## S-adsorbed Ru(0001) (θ = 4.0 S/nm², initially adsorbate-free surface), 0.76 nm² cell
r²SCAN+rVV10 results
remark: from a provisional projection
mean S-Ru ICOHP (added S bonded to 3 Ru, in an hcp hollow): -3.32 eV
mean S-Ru bond order ICOBI (added S bonded to 3 Ru, in an hcp hollow): 0.54